crystal  space group  system  method  result
triclinic YFe4P10Se2  P1, No. 1  pair in the far arrangement  DFT-PBEsol  density of states within about 0.4 eV of the Fermi level 0.288 states/eV per atom; interaction energy of the pair (negative for attraction) 0.811 eV
double perovskite La2CoPtO6  -  neutral O vacancy defect (site 2 of 3), 40-atom supercell, elemental reference states  DFT-r2SCAN  defect formation energy 3.06 eV